First-principles data

Task: estimate the DFT-r2SCAN result for Sm3BeCrS7 (space group P63) (at 300 K).
Answer: frequency below which heat is carried in 100 nm grains (50%) 48 cm-1 and frequency below which heat is carried in 100 nm grains (90%) 175 cm-1